r2SCAN+U+rVV10 predicts that SnHfCo2O6 (space group P21/c) has a net magnetic moment μ of 0.0 Bohr magnetons per atom. r2SCAN+rVV10 gives Ga2Pt2Te5 (space group P3m1) a net magnetic moment μ of 0.0 Bohr magnetons per atom. r2SCAN+rVV10 gives ScAs3S6 (space group P-1) a V/N of 22 Å^3/atom. r2SCAN meta-GGA gives Fe4LiN4 (space group I4/m) a computed bandgap energy of 0.0 eV. r2SCAN meta-GGA predicts that FeTa2B2 (space group P4/mbm) has a density ρ of 12.96 g cm⁻³, an E_hull (compound itself excluded from the hull) of -10 meV/atom, a cohesive energy per atom of 7.31 eV atom⁻¹ and a N(E_F) of 0.33 per eV per atom. r2SCAN meta-GGA gives RuFe5La4 (space group C2/m) a ΔH_f of 0.1 eV atom⁻¹. r2SCAN meta-GGA gives CoNi2Ge2 (space group P21/m) a density ρ of 8.34 g cm⁻³, an E_hull (compound itself excluded from the hull) of 29 meV/atom, a cohesive energy per atom of 4.54 eV atom⁻¹ and a N(E_F) of 0.40 per eV per atom. r2SCAN meta-GGA gives SnMoBa2As4 (space group P21/c) a ΔH_f of -0.8 eV atom⁻¹.